Calculated properties

As measured, PbS (Fm-3m) has an electron affinity of 4.6 eV (300 K). The (001) surface of galena (PbS) (Fm-3m) (5.9 Å film) was studied in HSE06@PBE, where its conduction band minimum below the vacuum level equals 2.61 eV.